Calculated properties

Within r2SCAN+rVV10, a hexagonal C(0001)/K2O(111) stack (remark: this method failed a lab check: work of separation) is found to have a work of separation per unit area of 0.364 J/m^2.

F-43m CdS(110) on P63/m Ba4Ta2O9(0001), fit 2 was studied in r2SCAN+rVV10, where its work of separation per unit area equals 0.791 J/m^2, its smallest cross-interface atomic separation equals 2.11 angstrom and its interfacial dipole equals 3.23 eV.

Within r2SCAN+rVV10, a ZrTe5(021)/Cu(100) stack, coincidence cell 3 is found to have a work of separation per unit area of 1.26 J/m^2, a smallest cross-interface atomic separation of 2.49 angstrom and a contact potential difference of 0.0695 eV.

Within r2SCAN+rVV10, a GaAs(111)B/TeO2(100) stack is found to have a work of separation per unit area of 0.953 J/m^2, a smallest cross-interface atomic separation of 1.82 angstrom and an interfacial dipole of 0.920 eV.

a MoSe2(0001)/CsCl(110) stack was studied in r2SCAN+rVV10, where its work of separation per unit area equals 0.272 J/m^2, its smallest cross-interface atomic separation equals 3.70 angstrom and its interfacial dipole equals 0.472 eV.

a Pt2Si(112)/Bi2Se3(0001) stack was studied in r2SCAN+rVV10 (remark: this method failed a lab check: work of separation), where its work of separation per unit area equals 0.631 J/m^2.

Within r2SCAN+rVV10, a V3B2(201)/Zr3O(10-11) stack is found to have a work of separation per unit area of 3.52 J/m^2, a smallest cross-interface atomic separation of 2.25 angstrom and a contact potential difference of 1.42 eV.

the junction between Zn0.1875Cd0.8125Se and Hg0.3125Cd0.5Mg0.1875S0.875Se0.125, strained to InP (001) was studied in HSE06 + SOC, where its band offset CBM(Hg0.3125Cd0.5Mg0.1875S0.875Se0.125) − CBM(Zn0.1875Cd0.8125Se) equals -0.166 eV, its band offset VBM(Zn0.1875Cd0.8125Se) − VBM(Hg0.3125Cd0.5Mg0.1875S0.875Se0.125) equals 0.422 eV, its theoretical bandgap of Zn0.1875Cd0.8125Se equals 1.46 eV and its theoretical bandgap of Hg0.3125Cd0.5Mg0.1875S0.875Se0.125 equals 1.71 eV.

Within r2SCAN+rVV10, a Pd(111)/TiSi(110) stack, coincidence cell 4 is found to have a work of separation per unit area of 4.03 J/m^2, a smallest cross-interface atomic separation of 2.24 angstrom and a contact potential difference of 1.17 eV.

Within r2SCAN+rVV10, a Ni2Si(001)/monoclinic MoO2(100) stack, coincidence cell 2 is found to have a work of separation per unit area of 2.01 J/m^2, a smallest cross-interface atomic separation of 1.68 angstrom and a contact potential difference of 0.684 eV.

InSe(0001) (P63/mmc) covered by Ar(111) was studied in r2SCAN+rVV10 with HSE06 band edges, where its band offset VBM(Ar) − VBM(InSe) equals -5.26 eV and its band offset CBM(Ar) − CBM(InSe) equals 4.03 eV.

P312 SrGeTeO6(0001) on P63/mmc WSe2(0001) was studied in r2SCAN+rVV10, where its work of separation per unit area equals 0.309 J/m^2, its smallest cross-interface atomic separation equals 3.15 angstrom and its interfacial dipole equals -0.409 eV.

Within r2SCAN+rVV10, a Ni3S2(21-31)/SrZrN2(10-14) stack is found to have a smallest cross-interface atomic separation of 2.73 angstrom and an interfacial dipole of 2.04 eV.

Within r2SCAN with HSE06 band edges, W on InAs(001) (remark: this method failed a lab check: a barrier's change between two contacts on one III–V crystal; this method failed a lab check: a barrier's change between two nitrides or other such compounds on Si or Ge) is found to have a Schottky barrier height for electrons of -0.415 eV and a Schottky barrier height for holes of 0.665 eV.

Within r2SCAN+rVV10 with HSE06 band edges, ZnSiN2(100) covered by Ca2Sn(101) is found to have a band offset VBM(Ca2Sn) − VBM(ZnSiN2) of 2.44 eV and a band offset CBM(Ca2Sn) − CBM(ZnSiN2) of -2.06 eV.

an AlB2-type YSi2(10-10)/cubic TaN(100) stack was studied in r2SCAN+rVV10, where its work of separation per unit area equals 1.87 J/m^2, its smallest cross-interface atomic separation equals 2.34 angstrom and its contact potential difference equals 1.43 eV.